DFT results

Within r²SCAN+rVV10, Cmc21 WP2(010) deposited on P63/mmc Ru(10-11), fit 3 is found to have a W_sep of 3.78 J/m^2, a shortest interatomic distance across the interface of 2.19 Å and a work function difference (WP2 minus Ru) of 0.0562 eV.